DFT results

monoclinic HfO2 in P21/c, Ti on Hf's site next to Zr on Hf's site, charge -2, spin 1, about C1 symmetry, nucleus: Hf with 7 O at 2.05 to 2.25 Å, 4.02 Å from the atom with the most spin
functional: PBEsol on HSE06 geometries
remark: hardly checked against measurements for such a metal; the isotropic part lacks core polarization
A_iso(¹⁷⁷Hf): 3.33 MHz
¹⁷⁷Hf anisotropic hyperfine parameter b (A∥ = a + 2b): 0.22 MHz